Calculated properties

crystal & symmetry & theory & result \\
\hline
CoFeAlO$_4$ & P4$_1$ & r2SCAN+U & dE_g/dP 0.0 meV/GPa; theoretical change in band gap per unit volumetric strain 0.01 eV; theoretical direct-gap volume deformation potential a$_V$ 0.21 eV; logarithmic volume derivative of the magnetic moment 0.15; hydrostatic bulk modulus 206 GPa \\
Bi$_3$FeO$_6$ & Cmc2$_1$ & r2SCAN+U & dE_g/dP -8.3 meV/GPa; theoretical change in band gap per unit volumetric strain 0.41 eV; theoretical direct-gap volume deformation potential a$_V$ -0.23 eV; logarithmic volume derivative of the magnetic moment 0.01; hydrostatic bulk modulus 49.9 GPa \\
CsMgPO4·6H2O & P63mc & r2SCAN+rVV10 & dE_g/dP 144 meV/GPa; theoretical change in band gap per unit volumetric strain -7.17 eV; theoretical direct-gap volume deformation potential a$_V$ -7.16 eV; hydrostatic bulk modulus 49.7 GPa \\
BiInO$_3$ & Pnma & DFT (r2SCAN) & dE_g/dP 30.6 meV/GPa; theoretical change in band gap per unit volumetric strain -4.54 eV; theoretical direct-gap volume deformation potential a$_V$ -4.79 eV; hydrostatic bulk modulus 148 GPa \\
C$_7$H$_{10}$B$_2$O$_5$ & P-1 & r2SCAN+rVV10 & dE_g/dP -204 meV/GPa; theoretical change in band gap per unit volumetric strain 2.62 eV; theoretical direct-gap volume deformation potential a$_V$ 2.55 eV; hydrostatic bulk modulus 12.8 GPa \\
C$_{13}$H$_{14}$O$_4$ & P-1 & r2SCAN+rVV10 & dE_g/dP -35.9 meV/GPa; theoretical change in band gap per unit volumetric strain 0.48 eV; theoretical direct-gap volume deformation potential a$_V$ 0.37 eV; hydrostatic bulk modulus 13.4 GPa \\
Cu$_3$In$_3$SiSe$_8$ & P-4 & r2SCAN+rVV10 & dE_g/dP 45.0 meV/GPa; theoretical change in band gap per unit volumetric strain -2.42 eV; theoretical direct-gap volume deformation potential a$_V$ -2.42 eV; hydrostatic bulk modulus 53.8 GPa \\
Cr$_2$VS$_4$ & C2/m & DFT (r2SCAN) & dE_g/dP -16.9 meV/GPa; theoretical change in band gap per unit volumetric strain 1.35 eV; theoretical direct-gap volume deformation potential a$_V$ 1.25 eV; logarithmic volume derivative of the magnetic moment 0.48; hydrostatic bulk modulus 79.9 GPa \\